First-principles data

clean Si(001)-(2×1), reaction B2H6(g) → BH3* + BH3* (dissociative adsorption; the two halves go to opposite ends of two neighbouring dimers) at whichever two nearby dimer atoms give the lowest path (bare Si and bare Si), 2.36 nm² simulation cell by r2SCAN+rVV10 (remark: not checked against measurements) => precursor-state adsorption energy before reaction (negative = bound) -0.41 eV, energy of the product relative to the separated reactants -1.22 eV, reaction energy for the lowest-energy site found, from separated reactants to product -1.39 eV